RbBa₄Nb₁₁O₂₂ (P4/mmm); r2SCAN meta-GGA; V/N 14.2 Å³/atom